Calculated properties

Ga2Al2BP5 [No. 160], [11-20] axis strained uniaxially by -4.5% by r²SCAN => electron effective mass m* 0.24 mₑ
WS2 [No. 194], +2.4% biaxial strain parallel to (0001) by MS2 => electron effective mass m* 0.43 mₑ
Mo4Te3S5 [Cm], -1.5% biaxial strain in the (100) plane by PBE+D3(BJ) => electron effective mass m* 0.55 mₑ
ordered GaP0.25As0.75 [No. 38] by LDA => electron effective mass m* 0.05 mₑ; vs expt.: GaP0.25As0.75 (alloy, F-43m): electron mass 0.15 m_e (5.7e+18 carriers per cm³, 300 K, n-type, reflectivity and Faraday rotation)
CsGeI3 [R3m] by GGA-PBEsol => electron effective mass m* 0.23 mₑ
MgZn3O4 [P3m1], +2% biaxial strain in the (0001) plane, other dimensions held by r²SCAN => electron effective mass m* 0.23 mₑ
ordered Cd0.5Zn0.5Te [No. 160] by vdW-DF-cx+U => electron effective mass m* 0.08 mₑ
CsBa2PI2 [No. 187], applied [0001]–[11-20] shear of +1.12% by LDA => electron effective mass m* 0.37 mₑ